Simulation summary

With ωB97X-D3(BJ), we obtain for the vapor-phase abstraction reaction of (ethylbenzene)(1,3-butadiene)ruthenium with O to Ru(cyclo[C(CHCH3)CHCHCHCHCH])(CH2CHCHCH2) + OH (PhEt: ethylbenzene) a Hirshfeld charge on the Ru in the first product of 0.33 e, a O-H distance (new bond in the second product) of 0.98 Å, a O-H Mayer bond order (new bond in the second product) of 0.99 and a Hirshfeld charge on the O in the second product of -0.17 e.
With rev-vdW-DF2, we obtain for NH2NH(ad) on an Ir(111) slab preloaded with 3.1 acac ligands per nm² (1.61 nm² cell, acac: acetylacetonate) (remark: the layer rearranges into a higher form than its reference, and a lower one may exist; the layer has a lower arrangement that the search missed; the search may have missed a lower arrangement of the layer) a net Bader charge on the adsorbate of -0.12 e, a work function change on adsorption of -0.09 eV and a highest harmonic wavenumber of the adsorbate of 3351 cm-1.